DFT results

crystal & system & functional & remark & result \\
\hline
(101) surface of α-cristobalite SiO2 with 4.9 Si–H bonds per nm² & reaction Si-H* + aniline → Si-NHPh* + H2, 1.63 nm² cell, gas at 10 Pa & transition-state theory on HSE06-D3(BJ)//r²SCAN+rVV10 & r2SCAN+rVV10 missed its lab check on sticking probabilities & Arrhenius E_a of the reaction from the adsorbed state at 250 °C 1.81 eV; log10 of the rate constant from the adsorbed state in s⁻¹ at 250 °C -5.5; log10 k_r (reverse reaction, k_r in s⁻¹) at 250 °C -12.0; decadic logarithm of the reaction probability per incident molecule at 250 °C -17.8 \\
clean tungsten (110) surface & reaction Hf(NEtMe)4 → C12H31HfN4* + H* (by C-H scission; Hf(NEtMe)4 = tetrakis(ethylmethylamido)hafnium), 1.13 nm² cell, gas at 10 Pa & transition-state theory on rev-vdW-DF2//r²SCAN+rVV10 & this method missed its lab check on sticking probabilities; crowded by its periodic images & Arrhenius E_a of the reaction from the adsorbed state at 250 °C 0.29 eV; log10 of the rate constant from the adsorbed state in s⁻¹ at 250 °C 10.1; log10 k_r (reverse reaction, k_r in s⁻¹) at 250 °C 1.6; decadic logarithm of the reaction probability per incident molecule at 250 °C 0.0 \\
clean ruthenium (0001) surface & reaction TiCl4 → TiCl3* + Cl*, 1.01 nm² cell, gas at 10 Pa & transition-state theory on rev-vdW-DF2//r²SCAN+rVV10 & this method missed its lab check on sticking probabilities; a higher saddle may lie on the way; other bonds change too & Arrhenius E_a of the reaction from the adsorbed state at 250 °C 0.19 eV; log10 of the rate constant from the adsorbed state in s⁻¹ at 250 °C 10.9; log10 k_r (reverse reaction, k_r in s⁻¹) at 250 °C 10.0; log10 of the site-normalized forward reaction rate in s⁻¹ at 250 °C, treating the reaction as irreversible 4.2 \\
amorphous Si3N4 with 4.3×10¹⁴ cm⁻² NH2 and 4.3×10¹⁴ cm⁻² NH & reaction N-H* + HfCp(NMe2)3 → N-Hf(C5H5)(NMe2)2* + HNMe2 (HfCp(NMe2)3 = (cyclopentadienyl)tris(dimethylamido)hafnium) at a full inhibitor layer of hexafluoroacetylacetone (enol) (bound by Hhfac + NH2* → C5HO2F6* + NH3; 1.7 per nm²), less one molecule per cell,, 1.16 nm² cell, gas at 10 Pa & transition-state theory on rev-vdW-DF2//r²SCAN+rVV10 & not checked against measurements; its edge-sharing tetrahedra may be unusually reactive; one patch of a glass that a learned potential made; the slab has a lower form; with estimated vibrations & Arrhenius E_a of the reaction from the adsorbed state at 250 °C 0.63 eV; log10 of the rate constant from the adsorbed state in s⁻¹ at 250 °C 5.1; log10 k_r (reverse reaction, k_r in s⁻¹) at 250 °C 10.0; decadic logarithm of the reaction probability per incident molecule at 250 °C -5.8 \\